First-principles data

PBEsol run on Si: the Si(001) surface with 3 O added, structure 284c60 finished: energy from the start = -4.29 eV